Simulation summary

crystal  symmetry  method  result
KGe₂N₃  Cmc2₁  r²SCAN  me* (DOS) 0.26 m₀; Nc at 300 K 3.3e+18 cm^-3; energy separation to the next conduction band 1.73 eV; valence-band hole effective mass 1.5 m₀; m*_DOS,h 2.6 m₀; valence band effective density of states Nv at 300 K 1e+20 cm^-3
C₁₂H₁₃NO₆  P1̄  r2SCAN+rVV10  me* (DOS) 7.6 m₀; Nc at 300 K 5.3e+20 cm^-3; energy separation to the next conduction band 0.00 eV; valence-band hole effective mass 10 m₀; m*_DOS,h 6.9 m₀; valence band effective density of states Nv at 300 K 4.5e+20 cm^-3
KFeScS₃  P2₁/m  r²SCAN  me* (DOS) 9.3 m₀; Nc at 300 K 7.1e+20 cm^-3; CB1–CB2 separation within the CBM spin channel 0.07 eV; valence-band hole effective mass 4.0 m₀; m*_DOS,h 4.6 m₀; valence band effective density of states Nv at 300 K 2.5e+20 cm^-3
Ra₂ScTaO₆  Fm3̄m  r²SCAN  me* (DOS) 3.3 m₀; Nc at 300 K 1.5e+20 cm^-3; energy separation to the next conduction band 0.00 eV; valence-band hole effective mass 2.4 m₀; m*_DOS,h 11 m₀; valence band effective density of states Nv at 300 K 8.8e+20 cm^-3
NaPbLaBr₆  P3̄1c  r2SCAN+rVV10  me* (DOS) 12 m₀; Nc at 300 K 1.1e+21 cm^-3; energy separation to the next conduction band 0.00 eV; valence-band hole effective mass 0.77 m₀; m*_DOS,h 0.71 m₀; valence band effective density of states Nv at 300 K 1.5e+19 cm^-3
Cs₂Li₂PuTe₄  C2/m  r2SCAN+rVV10  me* (DOS) 6.3 m₀; Nc at 300 K 4e+20 cm^-3; CB1–CB2 separation within the CBM spin channel 0.05 eV; valence-band hole effective mass 2.0 m₀; m*_DOS,h 3.2 m₀; valence band effective density of states Nv at 300 K 1.4e+20 cm^-3
Rb₃Gd(BO₃)₂  P3̄m1  r²SCAN  me* (DOS) 0.37 m₀; Nc at 300 K 5.7e+18 cm^-3; CB1–CB2 separation within the CBM spin channel 0.92 eV; energy separation to the opposite-spin conduction band minimum 0.06 eV; valence-band hole effective mass 2.6 m₀; m*_DOS,h 4.1 m₀
AcNiF6  C2/m  r2SCAN+U  me* (DOS) 1.3 m₀; Nc at 300 K 3.7e+19 cm^-3; energy separation to the opposite-spin conduction band minimum 1.48 eV; valence-band hole effective mass 1.9 m₀; m*_DOS,h 2.8 m₀; valence band effective density of states Nv at 300 K 1.2e+20 cm^-3
Rb₂ThF₆  P6̄2m  r²SCAN  me* (DOS) 2.1 m₀; Nc at 300 K 7.7e+19 cm^-3; energy separation to the next conduction band 0.49 eV; valence-band hole effective mass 11 m₀; m*_DOS,h 23 m₀; valence band effective density of states Nv at 300 K 2.8e+21 cm^-3
elpasolite Cs₂NaBiCl₆  -  r2SCAN+rVV10  me* (DOS) 1.7 m₀; Nc at 300 K 5.8e+19 cm^-3; energy separation to the next conduction band 0.62 eV; valence-band hole effective mass 2.8 m₀; m*_DOS,h 8.9 m₀; valence band effective density of states Nv at 300 K 6.6e+20 cm^-3
Cs₃KAu₄  Pmmm  r²SCAN  me* (DOS) 0.31 m₀; Nc at 300 K 4.4e+18 cm^-3; energy separation to the next conduction band 0.45 eV; valence-band hole effective mass 0.22 m₀; m*_DOS,h 0.21 m₀; valence band effective density of states Nv at 300 K 2.4e+18 cm^-3
YVO2(SeO3)2  Aem2  r²SCAN  me* (DOS) 8.2 m₀; Nc at 300 K 5.8e+20 cm^-3; energy separation to the next conduction band 0.91 eV; valence-band hole effective mass 2.0 m₀; m*_DOS,h 2.8 m₀; valence band effective density of states Nv at 300 K 1.2e+20 cm^-3